Compound	System	Functional	Remark	log10 of the ratio of the uptake rate on Cu(111) to that on SiOCH at 250 °C	log10 of the ratio of the uptake rate on Cu(111) to that on SiOCH at 400 °C
uncovered Cu(111) compared with a SiOCH surrogate, methylated amorphous SiO₂ carrying 2.8 Si-bound CH₃ and 1.4 OH per nm²	initial uptake of Si2Cl6 with no inhibitor, under 10 Pa of precursor	transition-state theory on rev-vdW-DF2//r²SCAN+rVV10 (no better than guessing on published processes)	this method missed its lab check on sticking probabilities; first steps on ideal surfaces, not a film's selectivity; one patch of a glass that a learned potential made; the slab may have a lower form; this approach missed its lab check on selectivity; uptake on Cu(111) may be too low	2.0	1.8